Simulation summary

- (11-20)-oriented Al2Ga2Sb3As surface (R3m), film 6.5 angstroms in thickness: DFT (PBE) E_surf 0.51 J m-2
- (11-20)-oriented CuPt-ordered GaAlAs2 surface, film 4.0 angstroms in thickness: DFT (PBEsol) E_surf 0.62 J m-2
- (110)-oriented Mo5As4 surface (I4/m), film 13.5 angstroms in thickness: DFT (PBEsol) E_surf 1.18 J m-2
- (001)-oriented GeSiO4 surface (P2_1/c), film 9.4 angstroms in thickness: PBE+D3 (remark: doubtful: it includes the strain energy of another functional's geometry) E_surf 1.69 J m-2
- rock-salt TaC (Fm-3m), (110) surface, 4.7 Å film: DFT (r2SCAN) E_surf 3.65 J m-2; vs measured: TaC (phase not stated): mean surface energy 1.29 J/m² (1373 K)
- (001)-oriented Zr2HfCN2 surface (Immm), film 19.6 angstroms in thickness: r2SCAN+rVV10 (remark: doubtful: it includes the strain energy of another functional's geometry) E_surf 2.74 J m-2
- (0001)-oriented yttria surface (R-3c), film 12.5 angstroms in thickness: PET-OMat-S (machine-learned potential) E_surf 1.30 J m-2; vs measured: Y2O3 (cubic, Ia-3): mean surface energy 1.66 J/m² (surface enthalpy)
- (110)-oriented InScYN3 surface (I4mm), film 9.4 angstroms in thickness: DFT (r2SCAN) E_surf 1.01 J m-2
- AuGa (Pnma), (001) surface, 9.4 Å film: DFT (PBEsol) E_surf 1.08 J m-2
- (100)-oriented zirconium germanate surface (I-4m2), film 5.8 angstroms in thickness: DFT (PBE) E_surf 0.70 J m-2
- (001)-oriented layered perovskite VSr2O4 surface, film 6.3 angstroms in thickness: AM05 (remark: doubtful: it includes the strain energy of another functional's geometry) E_surf 0.68 J m-2
- (110)-oriented gamma titanium aluminide surface, film 16.0 angstroms in thickness: EAM (force field) E_surf 1.18 J m-2
- (111)-oriented bcc chromium surface, film 7.3 angstroms in thickness: LDA (VWN) (remark: doubtful: it includes the strain energy of another functional's geometry) E_surf 4.00 J m-2; vs measured: Cr (Im-3m): mean surface energy 2.3 J/m² (at the melting point)
- wolframite InTaO4 (P2/c), (001) surface, 10.4 Å film: DFT (PBE) E_surf 1.22 J m-2
- (11-20)-oriented Al2EuSi2 surface (P-3m1), film 8.4 angstroms in thickness: DFT (PBE) E_surf 0.94 J m-2
- (10-10)-oriented wurtzite cadmium telluride surface, film 4.0 angstroms in thickness: RPBE+D3 (remark: doubtful: it includes the strain energy of another functional's geometry) E_surf 0.26 J m-2
- (100)-oriented TiZrSr2O6 surface (I4/m), film 11.4 angstroms in thickness: rigid-ion Morse (force field) E_surf 1.73 J m-2
- (001)-oriented iridium oxide surface (P4_2/mnm), film 7.9 angstroms in thickness: DFT (PBEsol) E_surf 2.83 J m-2
- AlB2-type CrB2 (P6/mmm), (11-20) surface, 4.4 Å film: DFT (PBEsol) E_surf 2.93 J m-2
- (010)-oriented PZT 50/50 surface (Amm2), film 4.0 angstroms in thickness: DFT (PBE) E_surf 0.88 J m-2
- (11-20)-oriented NbTa2TiC4 surface (R3m), film 6.3 angstroms in thickness: DFT (PBE) E_surf 3.31 J m-2
- (100)-oriented NbCuCs2Se4 surface (Fddd), film 5.7 angstroms in thickness: DFT (PBEsol) E_surf 0.81 J m-2
- (110)-oriented B3 zinc oxide surface, film 8.2 angstroms in thickness: DFT-LDA (remark: doubtful: it includes the strain energy of another functional's geometry) E_surf 1.12 J m-2
- (11-20)-oriented Mg2SSe surface (P3m1), film 10.3 angstroms in thickness: SevenNet-l3i5 (machine-learned potential) E_surf 0.50 J m-2
- L12 Pd3Fe (Pm-3m), (111) surface, 8.8 Å film: SevenNet-0 (machine-learned potential) E_surf 1.15 J m-2
- wurtzite ZnSe (P63mc), (10-10) surface, 3.4 Å film: PET-MAD-S 1.6 (machine-learned potential) E_surf 0.33 J m-2; vs measured: ZnSe (F-43m): surface energy 0.6 J/m² ((110) face, fracture energy, fracture experiments)
- (11-20)-oriented Ba2PCl surface (R-3m), film 6.8 angstroms in thickness: MACE-MPA-0 (machine-learned potential) E_surf 0.60 J m-2
- (110)-oriented zincblende mercury sulfide surface, film 6.3 angstroms in thickness: WC (remark: doubtful: it includes the strain energy of another functional's geometry) E_surf 0.39 J m-2
- TaNi3 (Pmmn), (100) surface, 6.4 Å film: DFT (PBEsol) (remark: doubtful: it includes the strain energy of another functional's geometry) E_surf 2.78 J m-2
- (11-20)-oriented ZnCd3S2Se2 surface (R3m), film 4.1 angstroms in thickness: DFT (PBEsol) E_surf 0.28 J m-2
- (100)-oriented VRuO4 surface (Cmmm), film 9.8 angstroms in thickness: DFT (PBEsol) E_surf 1.09 J m-2
- C40 TaSi2 (P6422), (0001) surface, 11.0 Å film: DFT (PBEsol) (remark: doubtful: it includes the strain energy of another functional's geometry) E_surf 2.68 J m-2